Calculated properties

crystal & symmetry & system & functional & result \\
\hline
monoclinic AlInCu$_{2}$O$_{4}$ & C2/m & biaxial ε$_{∥}$ = +0.5%, (001) plane & DFT-PBEsol & longest In bond length in the first coordination shell 2.180 angstrom; perpendicular strain ε$_{⊥}$ along the (001) normal -0.434 % \\
monoclinic GaIn$_{4}$Sb$_{5}$ & Cm & biaxial ε$_{∥}$ = +2.4%, (001) plane & DFT-PBE & longest In bond length in the first coordination shell 2.922 angstrom; perpendicular strain ε$_{⊥}$ along the (001) normal -1.967 % \\
orthorhombic In$_{6}$P$_{5}$As & C222 & biaxial ε$_{∥}$ = +1%, (001) plane & DFT-PBEsol & longest In bond length in the first coordination shell 2.620 angstrom; perpendicular strain ε$_{⊥}$ along the (001) normal -1.101 % \\
orthorhombic Ga$_{2}$In$_{3}$P$_{3}$As$_{2}$ & Imm2 & - & DFT-PBEsol & longest In bond length in the first coordination shell 2.602 angstrom \\
orthorhombic AlIn$_{2}$N$_{3}$ & Cmc2$_{1}$ & biaxial ε$_{∥}$ = +1.5%, (100) plane & DFT-PBEsol & longest In bond length in the first coordination shell 2.204 angstrom; perpendicular strain ε$_{⊥}$ along the (100) normal -1.132 % \\
FeCdIn8 & C222 & - & DFT-PBEsol & longest In bond length in the first coordination shell 3.442 angstrom \\
monoclinic In$_{2}$Cu$_{2}$S$_{3}$Se & C2 & +1% [010] uniaxial strain & DFT-PBEsol & longest In bond length in the first coordination shell 2.591 angstrom; mean lateral strain ε$_{lat}$ -0.400 % \\
monoclinic GaInP$_{2}$ & Cm & biaxial ε$_{∥}$ = +1%, (001) plane & DFT-PBEsol & longest In bond length in the first coordination shell 2.571 angstrom; perpendicular strain ε$_{⊥}$ along the (001) normal -0.814 % \\
orthorhombic InBr & Cmcm & +2% [100] uniaxial strain & rev-vdW-DF2 & longest In bond length in the first coordination shell 3.885 angstrom; mean lateral strain ε$_{lat}$ -0.758 % \\
monoclinic Al$_{2}$In$_{3}$As$_{5}$ & Cm & biaxial ε$_{∥}$ = -0.75%, (001) plane & DFT-r2SCAN & longest In bond length in the first coordination shell 2.651 angstrom; perpendicular strain ε$_{⊥}$ along the (001) normal 0.649 % \\
yellow InI$_{3}$ & - & biaxial ε$_{∥}$ = +1.5%, (001) plane & r²SCAN+D3(BJ) & longest In bond length in the first coordination shell 2.865 angstrom; perpendicular strain ε$_{⊥}$ along the (001) normal -1.491 % \\
orthorhombic In$_{2}$NP & Pmc2$_{1}$ & -1% [100] uniaxial strain & DFT-PBEsol & longest In bond length in the first coordination shell 2.212 angstrom; mean lateral strain ε$_{lat}$ 0.289 % \\
orthorhombic GaIn$_{3}$ & Cmmm & external pressure of 4 GPa & DFT-PBEsol & longest In bond length in the first coordination shell 3.286 angstrom; change in cell volume -6.787 % \\
monoclinic Ga$_{2}$InN$_{3}$ & Cm & biaxial ε$_{∥}$ = -2%, (001) plane & DFT-PBEsol & longest In bond length in the first coordination shell 2.132 angstrom; perpendicular strain ε$_{⊥}$ along the (001) normal 1.721 % \\
monoclinic InSc$_{4}$N$_{5}$ & C2/m & -1.5% [010] uniaxial strain & DFT-PBEsol & longest In bond length in the first coordination shell 2.325 angstrom; mean lateral strain ε$_{lat}$ 0.318 % \\
CuInW2O8 & C2/c & -2.4% biaxial strain in the (100) plane & DFT-PBEsol & longest In bond length in the first coordination shell 2.224 angstrom; perpendicular strain ε$_{⊥}$ along the (100) normal 2.565 % \\